compound & symmetry & case & theory & distance between the Sn-O neighbours that the load stretches most (at 13.1% tensile strain) [Å] & distance between the Sn-O neighbours that the load stretches most (at 13.8% tensile strain) [Å] & distance between the Sn-O neighbours that the load stretches most (at 15% tensile strain) [Å] & distance between the Sn-O neighbours that the load stretches most (at 17.5% tensile strain) [Å] & distance between the Sn-O neighbours that the load stretches most (at 20% tensile strain) [Å] \\
\hline
tetragonal stannous oxide & P4/nmm, #129 & litharge structure, in tension along [001], other stresses relaxed & r2SCAN+rVV10 & 2.221 & 2.221 & 2.221 & 2.220 & 2.220 \\